Q: What does r²SCAN give for an O atom (bonded to 2 In, 1 Ga and 1 Zn; 2.43 Å from the defect) at interstitial H (charge -1; as H on metal; nearest metals Zn at 1.8 Å, In at 1.9 Å, Zn at 2.5 Å, Ga at 2.8 Å and In at 3.1 Å) in InGaZnO4 (amorphous, low density, 5.53 g/cm³) (remark: such values missed their lab check; a learned potential made the glass; usually not the lowest form at this charge)?
A: The electric quadrupole coupling constant C_Q of the O-17 nucleus is 2.93 MHz and the quadrupolar asymmetry is 0.53.